formula; system; functional; remark; result
isolated neutral Al–Xe atom pair; lowest-energy electronic solution found, vs. two non-interacting atoms; scalar-relativistic Hartree-Fock; not checked against measurements; "V(r = 3.25 Å) 0.244 eV; V(r = 3.5 Å) 0.131 eV"
Si0.5Ge0.5(100)-(2×1), with one F on each dimer atom; "etch step (*Ge)(*Si)SiF2 + F(g) → (*Si)SiF3 + *Ge• (F• breaking the Si-Ge back bond, from the Si side; once the site has reacted with 1 F2), site with one Si initially bonded to two F (1.59, 1.59 Å), one Si (2.34 Å) and one Ge (2.38 Å), cell area 1.22 nm²"; r2SCAN+rVV10; "this method missed its lab check on barriers; no saddle was found; one random arrangement of the alloy; semilocal DFT tends to lower or remove radicals' barriers"; activation energy from the initial state 0.00 eV
gas-phase reaction SeMe(OEt) → SeMe + OEt; -; ωB97M(2)//PBE0-D3(BJ); not checked against measurements; bond dissociation enthalpy, ΔH_298 229.0 kJ/mol
amorphous-phase InGaZnO4; "Zn atom (bonded to 4 O; 3.83 Å from the defect) at an O vacancy (charge +2; the missing O was bonded to 1 In, 1 Ga and 2 Zn; nearest metals Zn at 1.9 Å, Ga at 2.1 Å, Zn at 2.5 Å, In at 3.0 Å and Ga at 3.1 Å)"; HSE06 on r2SCAN geometries; "such values missed their lab check; a learned potential made the glass"; zinc-67 quadrupolar coupling C_Q 21.7 MHz
gaseous GaMe2(CH2Ph); name: (benzyl)dimethylgallium; ωB97M-V without VV10//ωB97X-D3(BJ); not checked against measurements; static isotropic electronic polarizability α_iso 20.4 Å³
O vacancy in the vicinity of the a-Al2O3/a-ZrO2 interface; 3.1 Å deep in the a-Al2O3 layer measured from interface 2, bonded to 3 Al; HISS; "one site in one model; the defect moves or rebonds away from this site; not converged with the cell's size; a lower structure may be missing; the same calculation in HSE06 missed its lab check"; defect level (+2/0) above E_V of a-ZrO2 4.93 eV
gaseous ZrF4(NH2Me); -; PBE0-D3(BJ); -; "R(Zr-F), central atom-ligand 1.916 Å; R(Zr-N), central atom-ligand 2.437 Å; central Zr atomic charge from intrinsic atomic orbitals 1.92 e; Bader charge of the central Zr atom 2.79 e"
C2H4 adsorbed on Si(111), with one H on each top Si atom; coverage 0.87 per nm², intact; r2SCAN+rVV10; at best metastable, as a reacted form is lower in r2SCAN+rVV10; "d_min(C_ads···H_surf), nonbonded 2.89 Å; largest change in carbon-hydrogen bond length on adsorption 0.001 Å; largest C-C bond length change, adsorbed minus free molecule 0.000 Å"
wurtzite GaN with 16.7% Y on the cation sublattice; (0001)-oriented film at -1% biaxial strain, single Ga40Y8N48 special quasirandom structure, monodomain; PBEsol; not checked against measurements; "piezoelectric tensor component e33 1.11 C/m2; piezoelectric tensor component e31 -0.63 C/m2; piezoelectric tensor component e15 -0.41 C/m2; e31,f -1.07 C/m2"
the reaction Cu(s) + Zn(C2H5)2(g) → CuZn(s) + 3/2 C(s) + 5/2 CH4(g); -; r2SCAN+rVV10//rev-vdW-DF2; this method missed its lab check, putting depositions too far uphill; "electronic contribution to the reaction energy -2.71 eV; ΔG_rxn (200 °C, each gas at 1 bar) -3.50 eV; ΔG_rxn (300 °C, each gas at 1 bar) -3.64 eV; ΔG_rxn (400 °C, each gas at 1 bar) -3.78 eV"
Cd at the fcc Al Σ5 (210)[001] symmetric tilt GB; solute on the Al site 1.3 Å away from the interface plane, boundary area of 0.89 nm² per solute atom; r2SCAN; this method missed its lab check; ΔE_seg (bulk Al substitutional reference, negative = exothermic segregation) -0.28 eV
the reaction SiH3CH2CHCH2* → SiH2CH2CHCH2* + H* on Si-terminated NiSi2(111); -; r2SCAN+rVV10//rev-vdW-DF2; the same calculation in rev-vdW-DF2 missed its lab check; "energy barrier for the surface reaction from the adsorbed initial state 0.68 eV; apparent activation energy relative to the gas-phase reactant -0.54 eV"